DFT (PBEsol) run on TaBiBa2O6 (space group #12), Ge substituting for Ta, 1 out of 4 finished: substitution energy = 5.84 eV